First-principles data

r2SCAN gives YbBi2O4Br in P4/mmm a hole mass (in the ab plane) of 4.6 m_e and a hole mass (along c) of 3.5 m_e. r2SCAN predicts that Ba₃OsN₃ in P6₃/m, no. 176 has a largest spin moment within a sphere of 0.50 μB. r2SCAN gives BaPd₂Sn in Pmmn, no. 59 an interband ε2 (3 eV) of 6.6 and an interband ε2 (5 eV) of 5.2. r2SCAN predicts that V5Mo4Al in P4/mmm has a states at the Fermi level per eV per atom of its element (V 3d) of 0.58, a states at the Fermi level per eV per atom of its element (Mo 4d) of 0.35 and a states at the Fermi level per eV per atom of its element (Al 3p) of 0.12. r2SCAN+rVV10 gives C14H18N12NiO8 in P-1 a hole mass (at 17° from [1−1−1]) of 30 m_e. r2SCAN gives MgTiRhAl in F-43m, no. 216 an electron density of states mass of 3.0 m_e, an effective density of conduction states at 300 K of 1.3e+20 per cm³, a distance to the next conduction band of 0.25 eV, a hole mass of 1.3 m_e, a hole density of states mass of 7.2 m_e and an effective density of valence states at 300 K of 4.9e+20 per cm³. r2SCAN+rVV10 shifted to the HSE06 gap gives C₅H₄O₂ in Pna2₁, no. 33 a refractive index at 589 nm (along a) of 1.88, a refractive index at 589 nm (along b) of 1.68 and a refractive index at 589 nm (along c) of 1.92. r2SCAN predicts that Ca₃ScNi₈ in R3m, no. 160 has a nearest neighbours (Ni–Ni) of 2.44 Å, a nearest neighbours (Sc–Ni) of 2.86 Å and a nearest neighbours (Ca–Ni) of 2.87 Å.